Simulation summary

formula, symmetry, system, theory, remark, result, experiment
In6WO12, #148, under uniaxial strain of +1% in the [11-20] direction, DFT-PBEsol, -, strain energy per atom 0.467 meV/atom; uniaxial stress (tension positive) 1.485 GPa, -
Sr2MnCrO6, #123, -, DFT-PBEsol, -, "near-Fermi-level density of states (DOS, window half-width ≈ 0.2 eV) 0.435 states/eV per atom; spin polarisation of the electronic states near the Fermi level 93.82 %; maximum local spin moment 2.553 μB", -
TiCoAl2, Pmmm, on the lattice of TiCoCu2, SCAN, -, theoretical band gap 0.00 eV, -
PtPdNi2Ge4, #6, -, MACE-MPA-0 (machine-learned potential), without LO-TO splitting, top zone-centre optical mode 244 cm-1, -
ordered Zr0.5Ti0.5S2, #164, +1% biaxial strain parallel to (0001), PBE+D3(BJ), -, V/N 20.2 A^3/atom, -
Mn2HgSi, #47, using the Mn2HgGe cell parameters, DFT (r2SCAN), -, net magnetization 1.70 μ_B/atom, -
ordered Ba0.5Sr0.5HfO3, #25, +2% biaxial strain parallel to (100), DFT-PBE, -, V/N 15.1 A^3/atom, -
zinc phosphide, #224, -, r2SCAN+D3(BJ), -, "near-Fermi-level density of states (DOS, window half-width ≈ 0.2 eV) 0.084 states/eV per atom", -
Ni, Fm-3m, -, TPSS, -, "near-Fermi-level density of states (DOS, window half-width ≈ 0.2 eV) 1.520 states/eV per atom; Fermi velocity averaged over the Fermi surface 2.977 10⁵ m/s; spin polarisation of the electronic states near the Fermi level -78.04 %; maximum local spin moment 0.604 μB", "ordered moment = 0.6 μB (fcc, for Ni, 0 K, neutron diffraction)"
IrNi2Si6, #139, -, SevenNet-l3i5 (machine-learned potential), -, V/N 14.1 A^3/atom, -
ordered Ta0.5Nb0.5C, #187, "biaxially strained by +1.5% in the (0001) plane, cell otherwise fixed", PET-MAD-S 1.6 (machine-learned potential), -, strain energy per atom 8.602 meV/atom; mean in-plane normal stress in the tension-positive convention 7.782 GPa, -
Ag3Cu3In2, #25, -, PBE+SOC, -, "near-Fermi-level density of states (DOS, window half-width ≈ 0.2 eV) 0.310 states/eV per atom", -